First-principles data

compound; space group; measured; method; shear modulus μ [GPa]; modulus of elasticity [GPa]; negative ratio of transverse to axial strain; density [g cm⁻³]; bulk modulus under hydrostatic loading [GPa]; universal anisotropy index (5G_V/GR + KV/KR − 6)
Ni3Cu; I4/mmm; -; r²SCAN; 87.6; 230; 0.31; 9.29; 205; 1.3
alpha-(UO2)2(C2O4)(OH)2·2H2O; -; -; r2SCAN+rVV10; 17.0; 43.3; 0.27; 4.61; 25.7; 3.4
RhYLa2O6; P21/c, No. 14; -; r²SCAN; 62.2; 166; 0.34; 6.82; 169; 0.69
Ru5NiZr6; Immm, No. 71; -; r²SCAN; 76.1; 200; 0.31; 8.93; 180; 0.15
MnV2S4; C2/m; -; r²SCAN; 48.1; 119; 0.24; 3.90; 73.7; 0.27
TiRh2Al8; Immm; -; r²SCAN; 74.1; 187; 0.26; 4.63; 128; 0.93
Al4IrCeSi2; P4/mmm, No. 123; -; r²SCAN; 62.4; 157; 0.26; 5.73; 108; 0.32
Pr2Te4O11; C2/c, No. 15; -; r²SCAN; 34.7; 85.3; 0.23; 6.01; 47.7; 1.0
Sn3Mg4Ba; P4/mmm, No. 123; -; r²SCAN; 32.2; 77.4; 0.20; 4.37; 43.2; 0.14
Ba5Ga2Al3Sn; P-6m2; -; r²SCAN; 22.6; 55.4; 0.23; 4.90; 33.8; 0.00
IrSbSe; P21/c, No. 14; IrSbSe (pyrite type, P213): density = 11.04 g/cm³ (298 K, ordered, X-ray density); r²SCAN; 79.7; 200; 0.26; 10.4; 136; 0.41
GaCo4CuS8; F-43m, No. 216; -; r²SCAN; 65.6; 166; 0.27; 4.79; 120; 0.12
Zn3MnSr2Ge4; P-4m2, No. 115; -; r²SCAN; 42.1; 104; 0.23; 5.84; 65.2; 0.14
Al4IrFe3; Pmmm, No. 47; -; r²SCAN; 75.3; 191; 0.27; 7.58; 131; 3.1
Al5AuTe8; P-42m, No. 111; -; r2SCAN+rVV10; 19.4; 49.5; 0.28; 5.22; 37.2; 0.77
Mn2F7; P-1, No. 2; -; r2SCAN+U+rVV10; 9.5; 25.1; 0.32; 3.40; 20.1; 2.7